Simulation summary

Co3NiPd4 in R-3m by SevenNet-0 (machine-learned potential) -> elastic Debye temperature 334.8 K